DFT results

1. (010) surface of θ (C2/m) Al2O3, with water at a chemical potential of -1.0 eV from a free molecule's energy at 0 K, lowest termination found: r²SCAN+rVV10 (remark: not checked against measurements) surface energy 2.29 J/m², water coverage 0 H2O per nm²
2. (110) facet of polar orthorhombic ZrO2 (space group Pca21), polar axis c, with water at a chemical potential of -1.5 eV from a free molecule's energy at 0 K, lowest termination found: r²SCAN+rVV10 (remark: this method missed its lab check) surface energy 1.49 J/m²
3. (110) surface of m-phase (P21/c) Hf0.5Zr0.5O2, with water at a chemical potential of -1.0 eV from a free molecule's energy at 0 K, lowest termination found: r²SCAN+rVV10 (remark: this method missed its lab check) surface energy 0.98 J/m²
4. (001) surface of antipolar orthorhombic (Pbca) HfO2, long axis a, with water at a chemical potential of -1.5 eV from a free molecule's energy at 0 K, lowest termination found: r²SCAN+rVV10 (remark: this method missed its lab check) surface energy 1.93 J/m²
5. (001) surface of rutile (P42/mnm) SnO2, bare, lowest termination found: r²SCAN+rVV10 (remark: not checked against measurements) surface energy 2.35 J/m²
6. (112) surface of anatase (I41/amd) TiO2, bare, lowest termination found: r²SCAN+rVV10 (remark: not checked against measurements) surface energy 1.18 J/m²